formula  space group  case  functional  remark  result
CsLiMgH4  R3m  -  r2SCAN  -  net magnetic moment μ 0.00 μB/atom
SrAg2S2  I41/amd  -  HSE06  -  calculated smallest valence-to-conduction band separation at the same k-point 3.03 eV
In2RuO6  #136  -  r2SCAN  the magnetic order is undecided  maximum atomic magnetic moment μ_max 1.10 μ_B; magnetization 0.21 T; spin polarization ratio at the Fermi energy (absolute value) 96 %; min(E_non-FM) − EFM 0.0 meV per magnetic atom
CsK4BaMg8Ga8(NO)F48·2H2O  #1  start: HSE06  derived from G0W0 from HSE06  -  ΔEg (G₀W₀ − HSE06) 4.10 eV
SiCO4  #82  (100) slab  r2SCAN  -  ionization energy 8.59 eV
Li6Nb4Mn5H30  C2/m  -  r2SCAN  the magnetic order is undecided  net magnetic moment μ 0.02 μB/atom
double perovskite Cs2NaInBr6  -  -  HSEsol  -  calculated bandgap energy 3.11 eV
Zr12Co4C11N  Pmmm  (001) surface  PBEsol  -  specific surface energy 2.07 J m⁻²
CoRh3O6  #5  -  r2SCAN+U  -  net magnetic moment μ 0.20 μB/atom
Na2CdZnBr4  #121  (101) slab  r2SCAN  -  specific surface energy 0.03 J m⁻²
aluminum oxide  #166  (0001) slab  r2SCAN  -  ionization energy 5.75 eV
Co4Ga  #166  -  PBEsol+DMFT at 600 K with a fixed double counting  -  magnetic-ion contribution to the states at the poorer edge of the DMFT gap (0 if there is no gap or a wide band sets it) 0.00 %
SbB2O3F3  #4  -  diffusion Monte Carlo on cohesion (with LDA's fixed nodes, against r2SCAN+rVV10)  -  change in cohesive energy on going from DFT to diffusion QMC -0.10 eV/atom
CaBiSiO4Cl  P2/c  -  r2SCAN+rVV10  -  shear modulus μ 51 GPa; elastic modulus (E) 132 GPa
Mg5CrAs4  #164  -  r2SCAN+rVV10  -  enthalpy of formation -0.63 eV/atom
FePb2Sb  #11  -  r2SCAN+rVV10  -  maximum atomic magnetic moment μ_max 2.45 μ_B; magnetization 0.00 T; spin polarization ratio at the Fermi energy (absolute value) 0.00 %; min(E_non-FM) − EFM -19 meV per magnetic atom
MgRu3Sb3  #10  -  r2SCAN+rVV10  -  enthalpy of formation -0.14 eV/atom
BeB2O4  #7  -  G0W0 with the Bethe-Salpeter equation (from r2SCAN)  -  lowest G₀W₀-BSE excitation energy at Q = 0 10.88 eV; calculated exciton binding energy Eb accounted for in the optical band gap 1.11 eV
Mo2B2O9  Pm  -  r2SCAN  -  incompressibility 28 GPa
Fe3Ni2Cu3  #10  -  r2SCAN  -  shear modulus μ 55 GPa; elastic modulus (E) 149 GPa
FeV(BO3)2  #148  -  r2SCAN+U  -  net magnetic moment μ 0.30 μB/atom
NiBTe3  C2/m  -  r2SCAN+rVV10  -  density ρ 6.70 g/cm³; energy above the lowest-energy combination of other phases 88 meV per atom; cohesive energy 3.80 eV/atom; D(EF) 0.31 per eV per atom
BaTi2O4  Pmmn  -  r2SCAN+U  -  enthalpy of formation -3.17 eV/atom
CuPt3CrS5  #2  -  r2SCAN+rVV10  -  enthalpy of formation -0.59 eV/atom
Ta2MoN  P21/m  -  r2SCAN  -  volume 14.0 Å3/atom
wurtzite-derived Mg2SbN3  #36  -  r2SCAN  -  density ρ 4.35 g/cm³; energy above the lowest-energy combination of other phases -14 meV per atom; cohesive energy 3.92 eV/atom
CrAu7Bi  #38  -  r2SCAN  -  volume 19.0 Å3/atom
InAlNbTe5  #2  -  r2SCAN+rVV10  -  density ρ 5.68 g/cm³; energy above the lowest-energy combination of other phases 166 meV per atom; cohesive energy 3.54 eV/atom
NaBaTaReO6  P42/mmc  (210) surface  r2SCAN  may be polar  specific surface energy 1.37 J m⁻²
LiVOF3  P-1  -  r2SCAN+U+rVV10  -  enthalpy of formation -2.85 eV/atom
GeNbSbO5  #14  -  r2SCAN+rVV10  -  calculated bandgap energy 2.31 eV
Li2GeIrO6  #34  -  r2SCAN  -  energy above the lowest-energy combination of other phases 49 meV per atom